DFT results

formula	space group	system	theory	remark	result
Si2CGe	No. 31	[001], [010] shear strain component = +2.4%	GFN1-xTB (tight binding)	-	theoretical band gap 0.00 eV
theta-Al2Cu	-	+3% biaxial strain parallel to (001), zero out-of-plane strain	optB86b-vdW	doubtful: the k-mesh, or the interpolation on it, may be too coarse	density of states within about 0.2 eV of the Fermi energy 0.335 states/eV per atom
Mg5Cd3S8	No. 16	-	PET-MAD-S 1.6 (machine-learned potential)	-	G_Hill 18.88 GPa; Hill-averaged Young's modulus 51.24 GPa; energy per atom referenced to the P-4 atomic arrangement 0.928 meV/atom
Sr3Ta2SnO9	No. 123	-	PBE	-	theoretical band gap 0.00 eV